{"formula": "a-InGaZnO (In:Ga:Zn = 1:3:6)", "case": "O vacancy (charge +1; the missing O was bonded to 4 Zn; nearest metals Zn at 1.9 Å, Zn at 2.0 Å, Zn at 2.8 Å, Zn at 2.9 Å and Zn at 3.2 Å)", "xc": "r2SCAN meta-GGA", "remark": "not checked against measurements; a learned potential made the glass; this form is never the stable one in HSE06", "standard deviation of the whole ESR pattern from In, Ga and H hyperfine splittings [mT]": 4.5, "standard deviation of the whole ESR pattern from In, Ga and H hyperfine splittings (without the nucleus that adds most) [mT]": 3.4, "participation ratio of the spin (as a share of a cell of about 150 atoms)": 0.050}
{"formula": "amorphous Ga2O3", "case": "O vacancy (charge +1; the missing O was bonded to 3 Ga; nearest metals Ga at 1.7 Å, Ga at 2.1 Å, Ga at 2.4 Å, Ga at 2.6 Å and Ga at 3.3 Å)", "xc": "r2SCAN meta-GGA", "remark": "not checked against measurements; a learned potential made the glass; this form is never the stable one in HSE06", "standard deviation of the whole ESR pattern from In, Ga and H hyperfine splittings [mT]": 115.9, "standard deviation of the whole ESR pattern from In, Ga and H hyperfine splittings (without the nucleus that adds most) [mT]": 6.1, "participation ratio of the spin (as a share of a cell of about 180 atoms)": 0.026}
{"formula": "amorphous In-Zn mixed oxide with a molar In-to-Zn ratio of 1:5", "case": "O vacancy (charge +1; the missing O was bonded to 3 In; nearest metals In at 1.9 Å, In at 2.2 Å, In at 2.9 Å, Zn at 3.1 Å and Zn at 3.2 Å)", "xc": "LAK on r2SCAN geometries", "remark": "not checked against measurements; a learned potential made the glass; it may ionize in a larger cell; this form is never the stable one in HSE06", "standard deviation of the whole ESR pattern from In, Ga and H hyperfine splittings [mT]": 213.3, "standard deviation of the whole ESR pattern from In, Ga and H hyperfine splittings (without the nucleus that adds most) [mT]": 103.1, "participation ratio of the spin (as a share of a cell of about 150 atoms)": 0.071}
{"formula": "a-InGaZnO (In:Ga:Zn = 2:3:1)", "case": "O vacancy (charge +1; the missing O was bonded to 2 In and 1 Ga; nearest metals Ga at 1.6 Å, In at 2.5 Å, In at 2.6 Å, Zn at 2.9 Å and Ga at 2.9 Å)", "xc": "HSE06 on r2SCAN geometries", "remark": "not checked against measurements; a learned potential made the glass; this form is never the stable one in HSE06", "standard deviation of the whole ESR pattern from In, Ga and H hyperfine splittings [mT]": 106.2, "standard deviation of the whole ESR pattern from In, Ga and H hyperfine splittings (without the nucleus that adds most) [mT]": 68.8, "participation ratio of the spin (as a share of a cell of about 170 atoms)": 0.036}